DFT results

Ru(CH2CHCHCH) adsorbate on Ru(10-11)
functional: rev-vdW-DF2
remark: this method missed its lab check
formation energy (against Ru(s), CH4(g) and H2(g)): 3.30 eV